* alpha-Al2O3 in R-3c, Cl on O's site next to N on O's site, charge +1, spin 1/2, about C1 symmetry, nucleus: Cl with 4 Al at 2.15 to 2.32 Å, part of the defect, 2.61 Å from the atom with the most spin: r2SCAN on HSE06 geometries (remark: the isotropic part lacks core polarization; in a test radical the isotropic part was over 25% off the all-electron value) a_iso(³⁵Cl) 36.6 MHz, b(³⁵Cl) (with A∥ = a + 2b) 10.7 MHz
* GaN(0001) carrying 3 Cl per 4 outermost Ga, one impact of a neutral 25 eV Ar atom, incident along the normal, aimed at a point 0.1 Å from the highest Ga atom, on a line that passes 1.78 Å from Cl 1.8 Å above the top and 1.85 Å from Cl 1.8 Å above the top, slab at 0 K, at the moment of the greatest force on the projectile: r2SCAN+rVV10 on r2SCAN geometries (remark: not checked against measurements; one trajectory, not a mean) potential energy V (zero for the slab at rest with the projectile far away) 10.62 eV